formula & symmetry & system & theory & remark & energy relative to the R3m ordering [meV/atom] \\
\hline
TiSiC2 & Pm & Pm order with 67% unlike pairs & PBE0 & doubtful: it includes the strain energy of another functional's geometry & 39.76 \\
Ge4SeS3 & Cm, monoclinic & - & vdW-DF2 & doubtful: it includes the strain energy of another functional's geometry & 1.430 \\